PET-MAD-S 1.6 (machine-learned potential) run on Sr2CdSb2 (Cmc21) finished: softest optical mode frequency at q = 0 (negative if unstable) = 50.36 cm-1
r²SCAN run on orthorhombic Mg3V2O8 (Cmce), uniaxial strain ε = +2.4% along [001] finished: softest optical mode frequency at q = 0 (negative if unstable) = 142.0 cm-1, relative permittivity ε_r (electronic contribution, averaged over directions) = 3.551, orientationally averaged refractive index in the long-wavelength limit = 1.884
PBEsol run on Ruddlesden-Popper Ba2SnO4 finished: softest optical mode frequency at q = 0 (negative if unstable) = 86.73 cm-1
rVV10 run on orthorhombic SbF3 (Ama2), at 1 GPa (remark: doubtful: it relaxed to a cell whose proportions differ from the given one's by over 8%) finished: softest optical mode frequency at q = 0 (negative if unstable) = 62.25 cm-1